Simulation summary

According to ωB97M-V/SMD//B3LYP-D4, the first intermediate in the aqueous cleavage of the Si-O bond of SiF2-O in the ring SiF2O(SiH2O)3 (a cluster model of SiO2) by water (3 further explicit waters, in pure water, associative path; at this point: adduct) has a Si-O WBO (bond to leaving group) of 0.69, an IAO charge on the central Si atom of 1.97 e and an IAO partial charge of the leaving oxygen atom of -1.02 e.